Calculations on a neutral In-on-Ti antisite in TiPd6In (P4/mmm) (32-atom cell) with DFT-PBEsol yield a density of states within about 0.4 eV of the Fermi level of 0.590 states/eV per atom.

With optB88-vdW, we obtain for a Ti_{Nb} center in monoclinic Nb8Fe2PdSb4 (C2) (1/16 substitution) a density of states within about 0.4 eV of the Fermi level of 0.768 states/eV per atom.